{"compound": "a-InGaZnO4", "system": "Ga atom (neighbours O at 1.84, 1.85, 1.87 and 1.93 Å; nearest metal Ga at 2.72 Å; 4.49 Å from the defect) at an O vacancy (charge +1; the missing O was bonded to 1 In and 2 Ga; nearest metals Ga at 2.2 Å, In at 2.3 Å, Ga at 2.9 Å, In at 2.9 Å and Zn at 3.6 Å)", "method": "r2SCAN", "remark": "not checked against measurements; a learned potential made the glass; this method's Ga and In couplings were 30 to 70% too small in two measured radicals; the isotropic part lacks core polarization; this form is never the stable one in HSE06", "isotropic ⁶⁹Ga hyperfine coupling [MHz]": 73.5, "principal ⁶⁹Ga hyperfine value (smallest in size) [MHz]": 70.1, "principal ⁶⁹Ga hyperfine value (middle in size) [MHz]": 70.4, "principal ⁶⁹Ga hyperfine value (largest in size) [MHz]": 80.0}
{"compound": "α-quartz SiO2(0001) with a geminal silanol density of 9.7 nm⁻², after 6.3 nm⁻² of surface OH was swapped for F", "system": "removal of one surface atom as SiF4(g), lateral cell area of 1.44 nm²", "method": "r2SCAN+rVV10", "remark": "not checked against measurements; an upper bound", "removal energy (at the easiest site found, with any ligands taken from the surface) [eV]": 3.37}